Simulation summary

A neutral Ta vacancy in TaRuPtPd [Pmmm] (32-atom cell, from the pure elements) was studied in BEEF-vdW (remark: doubtful: it includes the strain energy of another functional's geometry), where its formation energy E_f equals 3.32 eV. The Bi_S defect (site 1 of 3) in BeLa₃AlS₇ [P6₃, no. 173] (1/28 substitution) was studied in r²SCAN, where its cell parameter a equals 10.25 Å, its cell length c equals 6.060 Å, its mean shortest interatomic distance from the doping site equals 2.389 Å and its relative variation of the volume per atom equals 2.169 %. Within vdW-DF3-opt2, NaSnF₂Cl [P2₁/m, no. 11] (remark: doubtful) is found to have a hole effective mass (harmonic mean over directions) of 1.494 m_e. YPo(101̄0) [Fm3̄m, no. 225] (7.6 Å thick film) was studied in PBEsol, where its near-Fermi-level density of states (DOS, window half-width ≈ 0.2 eV) equals 0.820 states/eV per atom.